Computed values

amorphous Ga-Zn-O with Ga:Zn = 1:5, H atom (neighbours Ga at 1.61 Å (which has 3 O), Zn at 1.76 Å (3 O); nearest O at 2.78 and 2.82 Å) at an O vacancy holding one H (charge +1; as H on metal; the missing O was bonded to 1 Ga and 3 Zn; nearest metals Ga at 1.8 Å, Zn at 2.1 Å, Zn at 2.6 Å, Zn at 2.8 Å and Ga at 3.2 Å) | HSE06 on r2SCAN geometries (remark: such values missed their lab check, which had only other elements; a learned potential made the glass) | quadrupole coupling C_Q of ²H: 0.077 MHz | field-gradient asymmetry η: 0.26
clean Ta(110), band of the bend of CH bonded to two C and two Ta (mixed with the C-C stretch of CH bonded to two C and Ta; the 5th highest in wavenumber of 9 such; 2 modes per cell) at the reacting site after the step RuCp2 → Ru(C5H5)* + C5H5*, 1.2 nm² supercell | DFT-PBEsol (remark: not checked against measurements; the product may have lower forms) | infrared intensity (per cell, field normal to the surface): 1.7 km/mol
iridium monosilicide (IrSi) [#62], interstitial In (In<sub>i</sub>) diffusion, lattice parameters b < a < c | RPBE on r2SCAN geometries (remark: not checked against measurements) | migration barrier (along [010]): 2.03 eV | migration barrier (in all three dimensions): 2.52 eV | solution energy at the highest saddle (against bulk In): 4.82 eV
non-passivated (11-20) surface of 4H-SiC, C atom (bonded to 2 C and N, and to C of the surface) of intact adsorbed aniline, adsorption density 0.93 nm⁻² | r2SCAN ΔSCF on r2SCAN+rVV10 geometries (remark: not checked against measurements) | core-level C 1s binding-energy shift (relative to C bonded to N and 2 C in gaseous aniline): 0.67 eV | initial-state part of the C 1s shift (relative to C bonded to N and 2 C in gaseous aniline): 2.55 eV | final-state (screening) part of the C 1s shift (relative to C bonded to N and 2 C in gaseous aniline): -1.88 eV
zinc-blende ZnSe [F-43m], Cu on Zn's site, in its lowest form at each charge | DD-r2SCAN (remark: not checked against measurements) | transition level above valence band (0/-1): 0.87 eV | pressure coefficient of the transition level's height above the valence band (0/-1): -10 meV/GPa | pressure coefficient of the transition level's depth below the conduction band (0/-1): 79 meV/GPa; vs lab value: ZnSe (F-43m): defect level above the valence band 0.7 eV (for Cu, acceptor, approximate)
monoclinic HfO2 [P21/c], La on Hf's site next to Nb on Hf's site, charge +1, spin 1/2, about C1 symmetry, nucleus: Hf with 7 O at 2.00 to 2.42 Å, 2.2 Å from the atom with the most spin | DD-PBE0 on HSE06 geometries | net spin on the atom (in its Voronoi cell): -0.013 electrons
B interstitial at the metastable configuration of the coincidence-lattice interface between Al-terminated θ-CuAl<sub>2</sub>(001) and N-terminated WC-type TaN(0001), Γ = 1/1.08 atoms/nm², 3:15 interface supercell, twisted by 15°, TaN lattice strained 0.1% and -3.7% | DFT-r2SCAN (remark: this method missed its lab check; an idealized interface, with no sites tried inside the TaN; the clean interface may be only metastable; a lower structure may exist; the fracture surfaces are metastable; the conductor would break within itself first) | Rice-Wang change in the work of separation per solute atom (negative if embrittling) (solute on the CuAl2 fracture surface): -0.17 eV | change in the work of separation per area (solute on the CuAl2 fracture surface): -0.03 J/m²
aluminum nitride (AlN), Zr<sub>Al</sub>–Zr<sub>Al</sub> complex, charge +1, spin 1/2, about Cs symmetry, nucleus: Al with 4 N at 1.86 to 1.91 Å, 3.11 Å from the atom with the most spin | r2SCAN on HSE06 geometries (remark: the isotropic part lacks core polarization) | isotropic ²⁷Al hyperfine coupling a: -4.85 MHz | axial ²⁷Al hyperfine coupling b (A∥ = a + 2b): 3.04 MHz